[hybrid DFT (HSE06)] Ba4SeTe3 in Cmmm, no. 65: theoretical smallest direct gap = 2.285 eV